Calculated properties

Formula, Space group, Case, Method, Result
ThTeF2, "Pmmn, no. 59", -, r²SCAN+D4, cell volume per atom 19 A^3/atom
CsPa2Sc2As5 (0001) surface, "R-3m, no. 166", another termination, DFT-PBE, surface formation energy 0.6 J m⁻²